DFT results

Q: What does SevenNet-l3i5+D3(BJ) (machine-learned potential) give for a two-dimensional crystal of silicon monotelluride (space group #36) (1 layer thick) (remark: doubtful)?
A: The energy of formation is 0.04 eV/atom.

Q: What does optB88-vdW give for MgYRh (space group Pnma) (remark: doubtful: it includes the strain energy of another functional's geometry)?
A: The energy of formation is -0.59 eV/atom.

Q: What does PBEsol give for TiNiAg (space group #107)?
A: The energy of formation is -0.21 eV/atom.

Q: What does PET-OMat-S (machine-learned potential) give for Ag₂CdGeTe₂S₂ (space group #5)?
A: The energy of formation is -0.24 eV/atom.

Q: What does optB88-vdW give for Mg5Zr4 (space group I4/mmm) (remark: doubtful: it includes the strain energy of another functional's geometry)?
A: The energy of formation is 0.00 eV/atom.

Q: What does r2SCAN give for a two-dimensional crystal of V₂MoSe₆ (space group #12) (1 layer thick) (remark: doubtful: it includes the strain energy of another functional's geometry)?
A: The energy of formation is -0.71 eV/atom.

Q: What does HSE06 give for RhSn4 (space group I41/acd) (remark: doubtful: it includes the strain energy of another functional's geometry)?
A: The energy of formation is -0.31 eV/atom.

Q: What does r2SCAN give for PrAgPb (space group #186) (remark: not the ground state)?
A: The energy of formation is -0.68 eV/atom.